Compound & Symmetry & Case & Theory & Remark & Result \\
\hline
GaRhVTi & F-43m & Cu_Rh, 1 of 8 replaced & r2SCAN & - & net μ_spin per cell 26 Bohr magnetons; maximum spin magnetic moment on a single atom 2.486 Bohr magnetons \\
BaRuO4 & P21/c & - & PBEsol & - & maximum spin magnetic moment on a single atom 0.855 Bohr magnetons \\
SrCa2WN4 & Pmn21 & neutral N vacancy (site 1 of 3), 32-atom cell & PBEsol & - & net μ_spin per cell 1 Bohr magnetons; maximum spin magnetic moment on a single atom 0.040 Bohr magnetons \\
InTa4C2As & P-6m2 & Si_As, 1 of 4 replaced & PBEsol & - & substitution energy 0.27 eV \\
Nb2Ta3Hf2C7 & I4mm & - & AM05 & doubtful: it includes the strain energy of another functional's geometry & formation energy -0.74 eV per atom \\
(010) Ta2HfC2 surface & Immm & 8.6 Å thick layer & PBEsol & - & theoretical bandgap 0.00 eV \\
Ca2GeP2 & Cmc21 & (100) surface, 5.7 Å film & r2SCAN+D3(BJ) & - & theoretical bandgap 0.00 eV \\
(10-10) NiMoAs surface & P-62m & 20.6 Å thick layer & r2SCAN & - & DOS near EF (about ±0.2 eV) 0.709 states/eV per atom \\
Rh3Ni2CuAl6 & C2/m & - & PBEsol & - & lowest optical phonon frequency at Γ (imaginary shown as negative) 78.53 cm-1 \\
Sc2NbZn & P4/mmm & (110) surface, 8.7 Å film & rVV10 & - & work function Φ 3.99 eV \\
(100) Pt2CoHf surface & I4/mmm & 5.8 Å thick layer & HSE06 & - & magnetic moment per atom 0.33 Bohr magnetons per atom \\
(100) AuPt2 surface & I4/mmm & 5.6 Å thick layer & PBEsol & - & DOS near EF (about ±0.2 eV) 1.603 states/eV per atom \\
ZrS3 & P21/m & In substituting for Zr, 1 in 8 & LDA & doubtful: it includes the strain energy of another functional's geometry & substitution energy 5.27 eV \\
Mo8W5Nb3 & Cmmm & Zr_Nb (site 1 of 2), Zr doping level: 16.7% & PBEsol & - & DOS near EF (about ±0.4 eV) 0.542 states/eV per atom \\
(010) Ga2In3As4Sb surface & Cm & 8.5 Å thick layer & PBEsol+D3 & - & electron affinity 3.96 eV \\
(10-10) ZrPo surface & P6_3/mmc & 6.5 Å thick layer & BEEF-vdW & - & theoretical bandgap 0.00 eV \\